Simulation summary

- NbWSe3S [Cm]: GFN1-xTB (tight binding) average volume per atom 17.4 Å³ per atom
- NiAl2 [P-3m1]: DFT (r2SCAN) unit-cell parameter a 2.770 Å, unit-cell parameter c 6.056 Å
- sodium thorium fluoride (Na2ThF6) [P-62m], (10-10) surface, film thickness 10.4 Å: DFT (PBEsol) E_surf 0.24 J/m²
- magnesium tin oxide (MgSn5O6) [Pmm2], ultrathin sheet, layer number N = 1: HSE06@PBE calculated bandgap energy 3.59 eV
- tin germanide (SnGe2) [P3m1], In_Ge defect (next to 4 Ge), 1 in every 16 substituted: DFT (r2SCAN) substitution energy E_sub 0.06 eV
- ScNbRu2Si2 [Pmn21]: DFT (PBE) calculated bandgap energy 0.00 eV
- rhodium ditelluride [Pnnm], (100) surface, film thickness 5.4 Å: DFT (PBEsol) workfunction 4.71 eV
- Al2GaBNP3 [Amm2], C substituting for N, 1 in 4: DFT (PBEsol) unit-cell parameter a 3.409 Å, b 7.116 Å, unit-cell parameter c 10.25 Å, average bond length at the dopant site (4 nearest neighbors) 1.963 Å, volume change per atom 0.148 %
- disilicon dinitride oxide, (110)-oriented film, thickness ~9 Å, P replacing the outermost N atoms: PW91 ionization potential (IP) 5.70 eV
- YS [Immm]: DFT (PBEsol) mean density of states in a window of roughly ±0.4 eV centred on E_F 0.446 states/eV per atom
- CuAlCr4S8 [I-4m2], Br substituting for S (next to 3 Cr and 1 Cu), 1 in 16: DFT-LDA (remark: doubtful: it includes the strain energy of another functional's geometry) substitution energy E_sub 0.45 eV
- ordered Sb2S1.5Te1.5 [Cm], ultrathin sheet, thickness of 2 layers: PBE+D3(BJ) mean distance to the closest neighbouring atom 2.766 Å, thickness between the outermost atoms 17.04 Å, average spacing between neighboring layers 9.725 Å
- ordered Ta0.5Nb0.5N [P-6m2], Bi_Nb defect (site 1 of 2), 1 in every 12 substituted: DFT-LDA largest local magnetic moment (spin contribution) 0.000 Bohr magnetons
- Ga4AlB3N8 [Pmm2], Cd substituting for Ga (site 2 of 3), 1 in 8: DFT (PBE) substitution energy E_sub 4.27 eV
- LaN3O6 [R3m], Hf_La defect, 1 in every 5 substituted: DFT-LDA (remark: doubtful: the moment doesn't fit the electron count, so bands are partly filled on this k-mesh) total spin moment per cell 0.806 Bohr magnetons, largest local magnetic moment (spin contribution) 0.046 Bohr magnetons
- Ti4Mo2AlSn [R-3m], neutral Al-on-Sn antisite, 32-atom cell: DFT (PBE) mean density of states in a window of roughly ±0.4 eV centred on E_F 0.645 states/eV per atom